Computed values

formula, system, method, remark, result
tBuCOOH adsorbed on bare RuO2(110), "coverage 0.85 × 10¹⁴ cm⁻², molecular state", r2SCAN+rVV10, "the slab's magnetism is unchecked; the slab's magnetism is probably much exaggerated; at best metastable, as a reacted form is lower in r2SCAN+rVV10", "E_def,surf 0.08 eV; adsorbate strain energy (distortion/interaction analysis) 0.11 eV; E_int between the deformed adsorbate and surface -1.20 eV; E_ads,nl (nonlocal dispersion part of the adsorption energy) -0.50 eV"
"Ti(OiPr)4 adsorbed on Ru(0001), with a full layer of H in fcc hollows", "coverage 0.63 per nm², intact", r2SCAN+rVV10, -, "E_def,surf 0.01 eV; adsorbate strain energy (distortion/interaction analysis) 0.05 eV; E_int between the deformed adsorbate and surface -1.26 eV; E_ads,nl (nonlocal dispersion part of the adsorption energy) -0.97 eV"
atomic S adsorbed on bare anatase TiO2(101), at an adsorbate coverage of 0.86 per square nanometre, r2SCAN+rVV10, -, "E_def,surf 1.03 eV; E_int between the deformed adsorbate and surface -2.91 eV; E_ads,nl (nonlocal dispersion part of the adsorption energy) -0.15 eV; zero-point vibrational energy difference upon adsorption 0.05 eV; highest harmonic vibrational frequency of the adsorbate 858 cm⁻¹"
"SiH2(NEt2)2 adsorbed on fluorinated monoclinic ZrO2(-111), with 18.0 F per nm²", "coverage 0.75 × 10¹⁴ cm⁻², molecular state", r2SCAN+rVV10, "the surface is metastable, as it has a lower form; a bond of the surface opens", "E_def,surf 0.30 eV; adsorbate strain energy (distortion/interaction analysis) 0.14 eV; E_int between the deformed adsorbate and surface -1.49 eV; E_ads,nl (nonlocal dispersion part of the adsorption energy) -0.67 eV"
"ZrCl4/Co(0001), clean surface", "coverage 1.19 × 10¹⁴ cm⁻², molecular state", r2SCAN+rVV10, -, "E_def,surf 0.34 eV; adsorbate strain energy (distortion/interaction analysis) 2.80 eV; E_int between the deformed adsorbate and surface -5.63 eV; E_ads,nl (nonlocal dispersion part of the adsorption energy) -0.82 eV; zero-point vibrational energy difference upon adsorption 0.01 eV; highest harmonic vibrational frequency of the adsorbate 317 cm⁻¹"
B2H6 adsorbed on bare C54-TiSi2(001), "coverage 0.64 per nm², intact", r2SCAN+rVV10, "the thin slab distorts; the surface is metastable, as it has a lower form; at best metastable, as a reacted form is lower in r2SCAN+rVV10", "E_def,surf 0.13 eV; adsorbate strain energy (distortion/interaction analysis) 0.03 eV; E_int between the deformed adsorbate and surface -0.82 eV; E_ads,nl (nonlocal dispersion part of the adsorption energy) -0.20 eV"
"HfCl4 adsorbed on bare cubic TaN(100), distorted", "coverage 0.65 per nm², intact", r2SCAN+rVV10, "the thin slab distorts; the surface is metastable, as it has a lower form", "E_def,surf 1.15 eV; adsorbate strain energy (distortion/interaction analysis) 2.98 eV; E_int between the deformed adsorbate and surface -8.36 eV; E_ads,nl (nonlocal dispersion part of the adsorption energy) -0.82 eV; zero-point vibrational energy difference upon adsorption 0.04 eV; highest harmonic vibrational frequency of the adsorbate 307 cm⁻¹"
AlMe2Cl adsorbed on bare Ti(0001), "coverage 0.84 per nm², intact", r2SCAN+rVV10, "the slab's magnetism is unchecked; the slab's magnetism is probably much exaggerated; at best metastable, as a reacted form is lower in r2SCAN+rVV10", "E_def,surf 0.31 eV; adsorbate strain energy (distortion/interaction analysis) 3.42 eV; E_int between the deformed adsorbate and surface -6.00 eV; E_ads,nl (nonlocal dispersion part of the adsorption energy) -0.50 eV"
C2H2 on clean CoSi2(111) with a Si-Co-Si trilayer termination, "coverage 0.91 × 10¹⁴ cm⁻², molecular state", r2SCAN+rVV10, -, "E_def,surf 0.21 eV; adsorbate strain energy (distortion/interaction analysis) 3.48 eV; E_int between the deformed adsorbate and surface -6.62 eV; E_ads,nl (nonlocal dispersion part of the adsorption energy) -0.23 eV; zero-point vibrational energy difference upon adsorption 0.11 eV; highest harmonic vibrational frequency of the adsorbate 3060 cm⁻¹"
"AlMe2(OiPr) adsorbed on hydroxylated α-Al2O3(0001), with 15.3 bridging OH per nm²", "coverage 0.73 per nm², intact", r2SCAN+rVV10, -, "E_def,surf 0.52 eV; adsorbate strain energy (distortion/interaction analysis) 0.94 eV; E_int between the deformed adsorbate and surface -3.71 eV; E_ads,nl (nonlocal dispersion part of the adsorption energy) -0.53 eV"
"N2H4 on the 2×1 Si(100) surface, each dimer half OH- and half H-terminated, with the OH ends all on one side of the row", "coverage 0.85 × 10¹⁴ cm⁻², molecular state", r2SCAN+rVV10, -, "E_def,surf 0.26 eV; adsorbate strain energy (distortion/interaction analysis) 0.00 eV; E_int between the deformed adsorbate and surface -1.12 eV; E_ads,nl (nonlocal dispersion part of the adsorption energy) -0.16 eV; zero-point vibrational energy difference upon adsorption 0.08 eV; highest harmonic vibrational frequency of the adsorbate 3541 cm⁻¹"
SiH2(NHtBu)2 adsorbed on bare Cu(111), "coverage 0.67 × 10¹⁴ cm⁻², molecular state", r2SCAN+rVV10, -, "E_def,surf 0.14 eV; adsorbate strain energy (distortion/interaction analysis) 1.23 eV; E_int between the deformed adsorbate and surface -3.07 eV; E_ads,nl (nonlocal dispersion part of the adsorption energy) -0.86 eV"